V2GaC (P63/mmc) / r²SCAN / Fermi-level DOS projected onto V 3d orbitals (per eV per V atom): 1.04 / Fermi-level DOS projected onto Ga 4s orbitals (per eV per Ga atom): 0.002 / Fermi-level DOS projected onto Ga 4p orbitals (per eV per Ga atom): 0.13 / Fermi-level DOS projected onto C 2p orbitals (per eV per C atom): 0.046
W2Zn9Ga3 (P-3m1, No. 164) / r²SCAN / Fermi-level DOS projected onto W 5d orbitals (per eV per W atom): 0.47 / Fermi-level DOS projected onto Zn 3d orbitals (per eV per Zn atom): 0.007 / Fermi-level DOS projected onto Ga 4s orbitals (per eV per Ga atom): 0.023 / Fermi-level DOS projected onto Ga 4p orbitals (per eV per Ga atom): 0.29
MgMnAl9 (P63/mmc, No. 194) / r²SCAN / Fermi-level DOS projected onto Mn 3d orbitals (per eV per Mn atom): 1.35 / Fermi-level DOS projected onto Al 3p orbitals (per eV per Al atom): 0.31
La2NiCu5 (Cmcm, No. 63) / r²SCAN / Fermi-level DOS projected onto La 5d orbitals (per eV per La atom): 0.85 / Fermi-level DOS projected onto La 4f orbitals (per eV per La atom): 0.095 / Fermi-level DOS projected onto Ni 3d orbitals (per eV per Ni atom): 0.42 / Fermi-level DOS projected onto Cu 3d orbitals (per eV per Cu atom): 0.080
LaIr3Ga4 (P4/mmm, No. 123) / r²SCAN / Fermi-level DOS projected onto La 5d orbitals (per eV per La atom): 0.62 / Fermi-level DOS projected onto La 4f orbitals (per eV per La atom): 0.093 / Fermi-level DOS projected onto Ir 5d orbitals (per eV per Ir atom): 0.67 / Fermi-level DOS projected onto Ga 4s orbitals (per eV per Ga atom): 0.047 / Fermi-level DOS projected onto Ga 4p orbitals (per eV per Ga atom): 0.36
Sr2Ir5Si4 (Fmmm) / r²SCAN / Fermi-level DOS projected onto Sr 4d orbitals (per eV per Sr atom): 0.38 / Fermi-level DOS projected onto Ir 5d orbitals (per eV per Ir atom): 0.32 / Fermi-level DOS projected onto Si 3p orbitals (per eV per Si atom): 0.25
Pd2Pt5Zn2 (C2/m) / r²SCAN / Fermi-level DOS projected onto Pd 4d orbitals (per eV per Pd atom): 0.98 / Fermi-level DOS projected onto Pt 5d orbitals (per eV per Pt atom): 0.91 / Fermi-level DOS projected onto Zn 3d orbitals (per eV per Zn atom): 0.013
MgHf2Rh3 (P4/mmm, No. 123) / r²SCAN / Fermi-level DOS projected onto Hf 5d orbitals (per eV per Hf atom): 0.40 / Fermi-level DOS projected onto Rh 4d orbitals (per eV per Rh atom): 0.43
Ni2Cu3Zn3 (P-62m, No. 189) / r²SCAN / Fermi-level DOS projected onto Ni 3d orbitals (per eV per Ni atom): 0.42 / Fermi-level DOS projected onto Cu 3d orbitals (per eV per Cu atom): 0.084 / Fermi-level DOS projected onto Zn 3d orbitals (per eV per Zn atom): 0.011
MoPd5Zn4 (P4/mmm, No. 123) / r²SCAN / Fermi-level DOS projected onto Mo 4d orbitals (per eV per Mo atom): 0.98 / Fermi-level DOS projected onto Pd 4d orbitals (per eV per Pd atom): 0.16 / Fermi-level DOS projected onto Zn 3d orbitals (per eV per Zn atom): 0.007
LaGaN (Cmcm, No. 63) / r²SCAN / Fermi-level DOS projected onto La 5d orbitals (per eV per La atom): 0.31 / Fermi-level DOS projected onto La 4f orbitals (per eV per La atom): 0.072 / Fermi-level DOS projected onto Ga 4s orbitals (per eV per Ga atom): 0.011 / Fermi-level DOS projected onto Ga 4p orbitals (per eV per Ga atom): 0.22 / Fermi-level DOS projected onto N 2p orbitals (per eV per N atom): 0.052
CaTaIr2 (P4/mmm) / r²SCAN / Fermi-level DOS projected onto Ca 3d orbitals (per eV per Ca atom): 0.37 / Fermi-level DOS projected onto Ta 5d orbitals (per eV per Ta atom): 0.63 / Fermi-level DOS projected onto Ir 5d orbitals (per eV per Ir atom): 0.31
Mg2Ag5Sn2 (Amm2, No. 38) / r²SCAN / Fermi-level DOS projected onto Ag 4d orbitals (per eV per Ag atom): 0.040 / Fermi-level DOS projected onto Sn 5s orbitals (per eV per Sn atom): 0.11 / Fermi-level DOS projected onto Sn 5p orbitals (per eV per Sn atom): 0.40
TaNiPd6 (I4/mmm, No. 139) / r²SCAN / Fermi-level DOS projected onto Ta 5d orbitals (per eV per Ta atom): 0.26 / Fermi-level DOS projected onto Ni 3d orbitals (per eV per Ni atom): 0.29 / Fermi-level DOS projected onto Pd 4d orbitals (per eV per Pd atom): 0.28
La6RuIr2Au (R3, No. 146) / r²SCAN / Fermi-level DOS projected onto La 5d orbitals (per eV per La atom): 0.67 / Fermi-level DOS projected onto La 4f orbitals (per eV per La atom): 0.069 / Fermi-level DOS projected onto Ru 4d orbitals (per eV per Ru atom): 0.23 / Fermi-level DOS projected onto Ir 5d orbitals (per eV per Ir atom): 0.14 / Fermi-level DOS projected onto Au 5d orbitals (per eV per Au atom): 0.049
AuGeAs2 (I-42d, No. 122) / r²SCAN / Fermi-level DOS projected onto Au 5d orbitals (per eV per Au atom): 0.27 / Fermi-level DOS projected onto Ge 4s orbitals (per eV per Ge atom): 0.025 / Fermi-level DOS projected onto Ge 4p orbitals (per eV per Ge atom): 0.12 / Fermi-level DOS projected onto As 4s orbitals (per eV per As atom): 0.028 / Fermi-level DOS projected onto As 4p orbitals (per eV per As atom): 0.53
SmNiZn (P-62m) / r²SCAN / Fermi-level DOS projected onto Sm 5d orbitals (per eV per Sm atom): 0.89 / Fermi-level DOS projected onto Ni 3d orbitals (per eV per Ni atom): 0.44 / Fermi-level DOS projected onto Zn 3d orbitals (per eV per Zn atom): 0.009
La4SbAsTe2 (P2/m, No. 10) / r2SCAN+rVV10 / Fermi-level DOS projected onto Te 5s orbitals (per eV per Te atom): 0.002 / Fermi-level DOS projected onto Te 5p orbitals (per eV per Te atom): 0.069
RhRuO4 (I41md, No. 109) / r²SCAN / Fermi-level DOS projected onto Rh 4d orbitals (per eV per Rh atom): 0.62 / Fermi-level DOS projected onto Ru 4d orbitals (per eV per Ru atom): 0.78 / Fermi-level DOS projected onto O 2p orbitals (per eV per O atom): 0.26
Sc3Au2In (P-3m1, No. 164) / r²SCAN / Fermi-level DOS projected onto Sc 3d orbitals (per eV per Sc atom): 0.93 / Fermi-level DOS projected onto Au 5d orbitals (per eV per Au atom): 0.064 / Fermi-level DOS projected onto In 5s orbitals (per eV per In atom): 0.016 / Fermi-level DOS projected onto In 5p orbitals (per eV per In atom): 0.16
YGa5Al (P4/mmm, No. 123) / r²SCAN / Fermi-level DOS projected onto Y 4d orbitals (per eV per Y atom): 0.50 / Fermi-level DOS projected onto Ga 4s orbitals (per eV per Ga atom): 0.068 / Fermi-level DOS projected onto Ga 4p orbitals (per eV per Ga atom): 0.26 / Fermi-level DOS projected onto Al 3p orbitals (per eV per Al atom): 0.19
Ca2AuBi (P4/mmm, No. 123) / r2SCAN+rVV10 / Fermi-level DOS projected onto Ca 3d orbitals (per eV per Ca atom): 0.29 / Fermi-level DOS projected onto Au 5d orbitals (per eV per Au atom): 0.030 / Fermi-level DOS projected onto Bi 6s orbitals (per eV per Bi atom): 0.024 / Fermi-level DOS projected onto Bi 6p orbitals (per eV per Bi atom): 0.42
LaRh3In2 (P6/mmm, No. 191) / r²SCAN / Fermi-level DOS projected onto La 5d orbitals (per eV per La atom): 0.30 / Fermi-level DOS projected onto La 4f orbitals (per eV per La atom): 0.040 / Fermi-level DOS projected onto Rh 4d orbitals (per eV per Rh atom): 0.56 / Fermi-level DOS projected onto In 5s orbitals (per eV per In atom): 0.036 / Fermi-level DOS projected onto In 5p orbitals (per eV per In atom): 0.53
PdPtGa (Pnma, No. 62) / r²SCAN / Fermi-level DOS projected onto Pd 4d orbitals (per eV per Pd atom): 0.35 / Fermi-level DOS projected onto Pt 5d orbitals (per eV per Pt atom): 0.35 / Fermi-level DOS projected onto Ga 4s orbitals (per eV per Ga atom): 0.076 / Fermi-level DOS projected onto Ga 4p orbitals (per eV per Ga atom): 0.33